Calculated properties

| crystal | symmetry | method | result |
|---|---|---|---|
| SrNiIrGe2 | I-4m2 | DFT (r2SCAN) | D(EF) with spin-orbit interaction 0.44 per eV per atom |
| Pt5TlAs | P4/mmm, No. 123 | DFT (r2SCAN) | D(EF) with spin-orbit interaction 0.16 per eV per atom |
| HfNi4Ag | F-43m | DFT (r2SCAN) | D(EF) with spin-orbit interaction 0.62 per eV per atom |
| Pd12InBi3 | P4/mmm | DFT (r2SCAN) | D(EF) with spin-orbit interaction 0.45 per eV per atom |
| Ba2ScSnTe5 | Cmc21 | r²SCAN+rVV10 | D(EF) with spin-orbit interaction 0.20 per eV per atom |
| Pt8Cu2Au | C2/m | DFT (r2SCAN) | D(EF) with spin-orbit interaction 0.92 per eV per atom |
| SbTe5 | P2/m | r²SCAN+rVV10 | D(EF) with spin-orbit interaction 0.46 per eV per atom |
| Sc3Pt2Zn | P-3m1, No. 164 | DFT (r2SCAN) | D(EF) with spin-orbit interaction 0.58 per eV per atom; spin-orbit-corrected cohesive energy E_coh 5.00 eV atom⁻¹ |
| CaIrIn2 | Pnma, No. 62 | DFT (r2SCAN) | D(EF) with spin-orbit interaction 0.30 per eV per atom |
| Sc3IrZn | Cmcm | DFT (r2SCAN) | D(EF) with spin-orbit interaction 0.45 per eV per atom; spin-orbit-corrected cohesive energy E_coh 4.59 eV atom⁻¹ |
| LaTa4N6 | Cmcm, No. 63 | DFT (r2SCAN) | D(EF) with spin-orbit interaction 0.18 per eV per atom; spin-orbit-corrected cohesive energy E_coh 7.04 eV atom⁻¹ |
| Hf3CoIrCuAl3 | P-6 | DFT (r2SCAN) | D(EF) with spin-orbit interaction 0.21 per eV per atom; spin-orbit-corrected cohesive energy E_coh 5.53 eV atom⁻¹ |
| Sr3Au3Al2 | Cmcm | DFT (r2SCAN) | D(EF) with spin-orbit interaction 0.51 per eV per atom |
| HfRh3H | Pm-3m, No. 221 | DFT (r2SCAN) | D(EF) with spin-orbit interaction 0.43 per eV per atom; spin-orbit-corrected cohesive energy E_coh 5.53 eV atom⁻¹ |
| BaCuMgTe3 | Cmcm, No. 63 | r²SCAN+rVV10 | D(EF) with spin-orbit interaction 0.45 per eV per atom |
| Ag6Au5Ga | C2/m, No. 12 | DFT (r2SCAN) | D(EF) with spin-orbit interaction 0.27 per eV per atom |